Crystal; Symmetry; Case; Method; Remark; Result
HCl-modified (3.4 nm⁻²) reconstructed a-Si₃N₄ surface with NH₂ and NH; -; recoil ejection of Cl from the surface, kick along the outward normal to the Cl atom, which has no covalent bonds to the surface and lies 1.36 Å below the highest atom, 1.16 nm² cell at 0 K; r²SCAN+rVV10 on r²SCAN geometries; "not checked against measurements; it's an ion on the surface but leaves neutral, so this includes moving an electron; a learned potential made the glass"; frozen-atom removal energy (to take neutral Cl far away with every atom frozen) 5.39 eV
bare anatase TiO2(101); -; ordered monolayer of the alcohol C10H5F17O (R-OH → RO* + H*, R = 1H,1H,2H,2H-perfluorodecyl, H* on a surface anion), 2.58 molecules per nm², 1 per cell; rev-vdW-DF2; protons moved, so the layer isn't quite the equation's product; "number of gauche bonds in the tails 0 per cell; mean number of bonds to the surface 1 per molecule; bond length from the molecule's O to the surface's Ti 2.25 Å"
cubic diamond (C); -; beryllium-oxygen pair (Be_C–O_C), spin-polarized, total moment 0 μB at charge state 0 and 1 μB at charge state -1; HSE06; such values missed their lab check; "relaxation energy (charge 0, from the geometry of charge -1) 0.71 eV; Huang Rhys factor (charge 0, from the geometry of charge -1) 10; effective phonon energy (charge 0, along the 0/-1 configuration coordinate) 69 meV; relaxation energy (charge -1, from the geometry of charge 0) 1.35 eV; Huang Rhys factor (charge -1, from the geometry of charge 0) 16; effective phonon energy (charge -1, along the 0/-1 configuration coordinate) 82 meV"
amorphous InGaZnO4 (cooled at 270 K/ps); -; "In atom (neighbours O at 2.07, 2.08, 2.10, 2.20 and 2.26 Å; nearest metal Zn at 2.91 Å; 4.96 Å from the defect) at an O vacancy holding one H (charge 0; as H on metal; the missing O was bonded to 1 In and 3 Zn; nearest metals Zn at 1.9 Å, Zn at 2.1 Å, Zn at 2.3 Å, In at 2.5 Å and Ga at 3.7 Å)"; LAK on r²SCAN geometries; "not checked against measurements; a learned potential made the glass; the structure isn't a minimum in HSE06; the isotropic part lacks core polarization; this form is never the stable one in HSE06"; "isotropic ¹¹⁵In hyperfine coupling 88.0 MHz; principal ¹¹⁵In hyperfine value (smallest in size) 81.0 MHz; principal ¹¹⁵In hyperfine value (middle in size) 82.0 MHz; principal ¹¹⁵In hyperfine value (largest in size) 102 MHz"
bare β-Ga₂O₃ (010) surface; -; "Ge atom (in GeH3; bonded to 3 H, and to O of the surface) of reacted GeH4 (split into GeH3 (on O) and H (on Ga)), coverage 0.73 × 10¹⁴ cm⁻²"; r²SCAN ΔSCF on r²SCAN+rVV10 geometries; "its lab check passed, but had no case like this; the surface is metastable, as it has a lower form; a 3p hole stands in for the 3d one; other products may be lower"; core-level Ge 3d5/2 binding energy (from the vacuum level of the adsorbate-free surface, calibrated to one measured line) 36.99 eV
heavily Ta-doped ZnO (P6₃mc) at a doping level of 5.9×10²⁰ cm⁻³ (1.39% of Zn replaced); -; periodic impurity array (q = 0), undoped r2SCAN latt. params., site sym. 3m, w/o SOC; LAK on r²SCAN geometries; not checked against measurements; calculated band gap of the undoped host 1.463 eV
clean Ru(0001); -; band of the symmetric Ru-Si stretch of SiH bonded to three Ru (one mode per cell) at the reacting site after the step SiH3* → SiH2* + H* (earlier: SiH4 dissociates at its bond to H), lateral cell size 1.0 nm²; rev-vdW-DF2; "other bonds also changed, which the equation doesn't show; the product may have lower forms"; mean length of the stretching bonds 2.364 Å
low-cristobalite SiO₂(101) (single-silanol coverage: 4.9 nm⁻²); -; "band of the torsion of OH bonded to Ru (mixed with the torsion of OH bonded to Si; one mode per cell) at the reacting site after the step O-Ru(C5H5)* + H2O → O-Ru(OH)* + CpH (earlier: RuCp2 binds at O-H and loses Cp as CpH), lateral cell size 1.6 nm²"; r²SCAN+rVV10; "such values missed their lab check in r2SCAN+rVV10; the product may have lower forms; less sure, as it couples to atoms that were held"; "harmonic wavenumber 451 cm-1; harmonic wavenumber with D in place of H 321 cm-1"
bimolecular gas-phase insertion step GeH₂ + RhCl₃ → Rh(GeH₂Cl)Cl₂; -; -; ωB97M-V//ωB97X-D3(BJ); "this method missed its lab check on activation energies; a ground state's spin is unsure"; transition-state enthalpy at 298 K (relative to the separated reactants, singlet path, step 2 of 2) -314.7 kJ/mol
corundum (Al₂O₃); -; zinc-zinc pair (Zn_Al–Zn_Al), charge 0, spin 1, about Ci symmetry, nucleus: Al with 6 O at 1.84 to 2.00 Å, 1.85 Å from the atom with the most spin, mean of 2 alike; r²SCAN on HSE06 geometries; "HSE06, which gave the structure, may spread the hole too far; the isotropic part lacks core polarization"; "isotropic ²⁷Al hyperfine coupling a -7.86 MHz; axial ²⁷Al hyperfine coupling b (A∥ = a + 2b) 0.39 MHz"
otherwise H-terminated Ge(110); -; reaction GeH3SiH3(g) → GeH3* + SiH3* (dissociative adsorption) at two bonded surface atoms (bare Ge and bare Ge), 1.36 nm² slab cell; r²SCAN+rVV10; "other bonds change too; the product isn't quite the equation's"; zero-point correction to the reaction energy (from the separated reactants to the product) -0.02 eV
amorphous oxide of In and Ga in the atomic ratio 1:2; -; "O atom (bonded to 1 In and 2 Ga; 3.05 Å from the defect) at an O vacancy holding two H (charge 0; as two H on metals; the missing O was bonded to 2 Ga; nearest metals Ga at 1.7 Å, Ga at 1.9 Å, Ga at 2.6 Å, In at 3.4 Å and In at 3.5 Å)"; r2SCAN; "such values missed their lab check; a learned potential made the glass; includes a lasting rearrangement of the glass"; "quadrupole coupling C_Q of ¹⁷O 5.02 MHz; field-gradient asymmetry η 0.65"
MoOF₄* → MoF₄* + O* on Mo(110) precovered with 10.7 H/nm²; -; simulation cell of 1.12 nm² in the surface plane; optB88-vdW//rev-vdW-DF2; the same calculation in rev-vdW-DF2 missed its lab check on clean surfaces' barriers; "activation barrier from the adsorbed reactant 0.24 eV; energy of the transition state relative to the gas-phase reactant -2.77 eV; energy of the transition state less that on the clean surface, both relative to the gas 0.82 eV"
adsorbed Si₂Cl₆ on the silicon-terminated (111) surface of CoSi₂ already bearing 3.6 CO per square nanometer; -; simulation cell of 1.12 nm² in the surface plane; optB88-vdW//rev-vdW-DF2; the same calculation in rev-vdW-DF2 missed its lab check on clean surfaces; "adsorption energy (negative if bound) -0.83 eV; change in adsorption energy from the clean surface (positive if weaker) -0.18 eV"
CH₃C* dissociation into CH₃* and C* on the Al/Ru-terminated RuAl(110) surface; -; -; harmonic transition-state theory on RPBE//rev-vdW-DF2; -; "log10 of the forward rate constant in s⁻¹ (200 °C) -5.4; log10 of the forward rate constant in s⁻¹ (300 °C) -2.2; log10 of the forward rate constant in s⁻¹ (400 °C) 0.0; log10 of the backward rate constant in s⁻¹ (300 °C, per site at unit coverages) 3.9"
Ir; Fm3̄m; kink in the A step (close-packed, with a square microfacet) on the (111) surface, calculated on vicinal (9 7 13) with 9.1 Å wide terraces and a kink–kink distance of 6.8 Å, no reconstruction; LDA on rescaled PBEsol geometries; "the same calculation in r2SCAN+rVV10 missed its lab check; not converged with the slab's thickness or the k-mesh"; "kink formation energy 294 meV; mean distance between thermal kinks (estimated at 25 °C for independent kinks) 13000 nm; mean distance between thermal kinks (estimated at 200 °C for independent kinks) 180 nm; mean distance between thermal kinks (estimated at 400 °C for independent kinks) 22 nm"